First-principles data

Crystal & Space group & Theory & Remark & Mixing energy relative to Sr$_{3}$CaO$_{4}$ and Sr$_{3}$CaS$_{4}$ in the Cmmm structure [meV/atom] \\
\hline
Sr3CaS2O2 & Cmmm & r²SCAN & doubtful: the cell and its end members may not have kept one structure & 284.9 \\